Computed values

1. adsorbed manganese cluster of 6 atoms on single-layer MoSe₂, lowest-energy structure found, unreacted with the surface: rev-vdW-DF2 (remark: the same calculation in r2SCAN+rVV10 missed its lab check; rests on an intact structure that is metastable against reacting with the surface; the program warned about an electronic state; its magnetic state differs between methods) single-atom removal energy, referenced to an isolated adatom on the surface 1.39 eV
2. gaseous MoCl(OEt), name: chloro(ethoxo)molybdenum: G0W0@ωB97X-D3(BJ)//ωB97X-D3(BJ) (remark: not checked against measurements) E_B of occupied level 19 (numbered from the HOMO, degenerate levels grouped) 23.8 eV, E_B of occupied level 20 (numbered from the HOMO, degenerate levels grouped) 24.3 eV, E_B of occupied level 21 (numbered from the HOMO, degenerate levels grouped) 30.4 eV
3. chlorinated α-Al2O3(0001), with 5.1 terminal Cl and 5.1 bridging OH per nm², surface Cl atom (bonded to Hf of the adsorbate; accepting an H bond from O; level with the adsorbate-free surface's top heavy atom) beside the adsorbed product of the step O-H* + Hf(NEtMe)4 → O-Hf(NEtMe)3* + HNEtMe, coverage 0.73 per nm²: HSE06 ΔSCF on r²SCAN+rVV10 geometries (remark: its lab check passed, but had no case like this; the product may have lower forms) Cl 2p3/2 core ionization energy (relative to the vacuum level of the surface with no adsorbate, calibrated using one experimental peak) 205.16 eV
4. 4H-SiC, vanadium atom occupying a Si lattice site next to a Si vacancy defect, 4H polytype, charge -2, spin 1/2, on the hexagonal site of Si and the quasi-cubic site of Si, about C1 symmetry, nucleus: C with 4 Si at 1.87 to 1.91 Å, 2.93 Å from the atom with the most spin: r²SCAN on HSE06 geometries (remark: the ground state is unsure) net spin within the atom's Voronoi cell 0.029 electrons
5. adsorbate-free buckled-dimer Si(100)-p(2×2) surface, one impact of a neutral 25 eV C atom, impact along the surface normal, target point offset 0.1 Å from the highest Si, initial lateral distances 0.10 Å to top Si and 1.82 Å to subsurface Si (1.4 Å deep), substrate temperature 0 K, at the time of maximum force on the incident particle: RPBE on r²SCAN geometries (remark: not checked against measurements; one trajectory, not a mean) potential energy U, with U = 0 for the slab at rest and the projectile infinitely far away 17.54 eV
6. BHOC(CH₃)(CHC(CH₃)(O))* → BH* + acac* on Ir(100), acac: acetylacetonate: RPBE//rev-vdW-DF2 (remark: not checked against measurements) ΔE of reaction with adsorbates at infinite separation -0.54 eV
7. non-crystalline In-Zn oxide of metal composition In:Zn = 5:1, O atom (bonded to 3 In; 3.61 Å from the defect) at interstitial H (charge +1; as a hydroxyl; nearest metals Zn at 2.3 Å, Zn at 2.3 Å, In at 2.5 Å, In at 2.6 Å and In at 2.7 Å): r²SCAN (remark: not checked against measurements; a learned potential made the glass; without the cell's charged background, about 0.2 eV higher per unit of positive charge; with the core hole its sign may differ) O 1s BE shift (initial state only) vs. mean O BE of the defect-free film -0.41 eV, initial-state O 1s core-level shift (CLS) from the same atom's binding energy in the pristine structure 0.08 eV
8. aqueous conversion of [Ti(NH3)(H2O)6]⁴⁺ (capped trigonal prismatic, singlet) to [Ti(NH3)(H2O)7]⁴⁺ (square antiprismatic, singlet), reaction balanced with liquid water: r²SCAN-D4/SMD//B3LYP-D4 with no outer waters (remark: not checked against measurements) Gibbs energy change under standard-state conditions at 25 °C 2.6 kJ mol⁻¹
9. amorphous In-Ga oxide (In:Ga = 2:1), O atom (bonded to 3 In and 1 Ga; 2.67 Å from the defect) at an O vacancy (charge 0; the missing O was bonded to 4 In; nearest metals In at 1.8 Å, In at 1.9 Å, In at 2.4 Å, In at 2.5 Å and Ga at 3.5 Å): HSE06 on r²SCAN geometries (remark: such values missed their lab check; a learned potential made the glass) ¹⁷O C_Q 2.19 MHz
10. zinc-blende GaSb [No. 216], Sb vacancy defect (Vac_Sb), total magnetization (μB): 1 for q = 0, 0 for q = -1: r²SCAN (remark: one charge is never the lowest (negative U); the same atoms are lower as another defect; one vibration describes it poorly; such barriers missed their lab check, and real ones can be far lower) classical electron capture barrier at charge 0 from the configuration coordinate diagram 0.12 eV
11. non-crystalline In-Ga oxide of metal composition In:Ga = 1:1, Ga atom (neighbours O at 1.83, 1.84, 1.85 and 1.88 Å; nearest metal Ga at 2.81 Å), no defects, quench #8: r²SCAN (remark: not checked against measurements; a learned potential made the glass) Ga 1s BE shift (initial state only) vs. mean Ga BE of the defect-free film -0.03 eV
12. hydrolysis of the Ge–O bond of Ge(OH)₃-OSiH₃ (a cluster model of SiGe oxide) in aqueous solution, no explicit water beyond the model, etchant concentration 1 mol·L⁻¹, secondary associative path (not the lowest found): ωB97M-V/C-PCM//B3LYP-D4 (remark: this method missed its lab check) Gibbs energy of activation at 25 °C taken as the largest increase from the reactants or any preceding minimum 104.0 kJ mol⁻¹
13. gaseous Mo(CO)3(NH3), name: amminetricarbonylmolybdenum: G0W0@ωB97X-D3(BJ)//ωB97X-D3(BJ) (remark: not checked against measurements) E_B of occupied level 1 (numbered from the HOMO, degenerate levels grouped) 7.3 eV, E_B of occupied level 2 (numbered from the HOMO, degenerate levels grouped) 7.6 eV, E_B of occupied level 3 (numbered from the HOMO, degenerate levels grouped) 13.0 eV, E_B of occupied level 4 (numbered from the HOMO, degenerate levels grouped) 13.4 eV, E_B of occupied level 5 (numbered from the HOMO, degenerate levels grouped) 13.7 eV, E_B of occupied level 6 (numbered from the HOMO, degenerate levels grouped) 14.0 eV
14. the aqueous cleavage of the Hf-N bond of HfF3-NH2 (a cluster model of the oxidised surface of a nitride of Hf) by OH⁻, 3 further explicit waters, etchant at 1 mol/L, hydrolysis: ωB97M-V/SMD//B3LYP-D4 (remark: this method missed its lab check; the change with temperature is unreliable; the metal has fewer neighbors than in many solids, so may react far more easily than its film; the metal may hold too few waters; ωB97M-V's barriers on metals are below measured ones) Gibbs energy of activation at 80 °C taken as the largest increase from the reactants or any preceding minimum 50.8 kJ mol⁻¹, decadic logarithm of the Eyring–Polanyi rate per bond in s⁻¹ at 80 °C with etchant at 1 mol dm⁻³ 5.4
15. Σ5 (210)[001] symmetric tilt grain boundary in CsCl-type NiAl, laterally clamped tension normal to the boundary at 0 K, bicrystal with 88 sites, least width 5.7 Å, boundary spacing 14 Å, 450 eV energy cutoff, clean bicrystal length as gauge length, tension counted positive: PBEsol tensile stress at 14.25% strain 20.2 GPa
16. rutile GeO₂ [No. 136], Ni atom occupying a Ge lattice site (Ni_Ge), charge -1, spin 1/2, about D2h symmetry, nucleus: Ni with 6 O at 1.88 to 2.00 Å, part of the defect and with the most spin: r²SCAN on HSE06 geometries (remark: transition-metal guests' couplings missed their lab check; much of the isotropic part may be the PAW potential's error; the orbital term is left out, and may be large) A_iso(⁶¹Ni) 50.0 MHz